Calculated properties

Si-Ge bond breaking by HF(aq) in SiGe modeled as a SiH(SiH₃)₂-GeH₃ cluster, plus 3 explicit H2O, etchant conc. 1 M, proceeding associatively; r2SCAN-D4/SMD//B3LYP-D4 (remark: this method missed its lab check); G(reactant complex) − G(separated reactants) at 25 °C: 31.4 kJ mol⁻¹; Gibbs free energy at 25 °C of adduct intermediate Int1 referenced to the infinitely separated reactants: 76.9 kJ mol⁻¹; ΔG of the second intermediate vs. separated reactants (bond broken, new group bound to the center, 25 °C): 105.8 kJ mol⁻¹; relative Gibbs energy of the post-reaction complex (25 °C, separated reactants as zero): -10.6 kJ mol⁻¹